We ran r2SCAN+rVV10 on triclinic C13H11N3OS [P-1, No. 2] and found that its nearest neighbours (H–N) is 1.03 Å, its nearest neighbours (C–H) is 1.08 Å, its nearest neighbours (C–N) is 1.31 Å, its nearest neighbours (C–O) is 1.35 Å, its nearest neighbours (C–C) is 1.36 Å and its nearest neighbours (C–S) is 1.67 Å.
We ran r2SCAN+rVV10 on monoclinic C16H16O5 [P21, No. 4] and found that its nearest neighbours (H–O) is 0.98 Å, its nearest neighbours (C–H) is 1.08 Å, its nearest neighbours (C–O) is 1.22 Å and its nearest neighbours (C–C) is 1.36 Å.
When orthorhombic SrCaPdAu [Amm2, No. 38] is calculated with r²SCAN, the nearest neighbours (Pd–Au) is 2.82 Å, the nearest neighbours (Ca–Au) is 3.13 Å and the nearest neighbours (Sr–Pd) is 3.13 Å.
When tetragonal GdCdSn2 [P4/mmm, No. 123] is calculated with r²SCAN, the nearest neighbours (Cd–Sn) is 3.25 Å and the nearest neighbours (Gd–Sn) is 3.25 Å.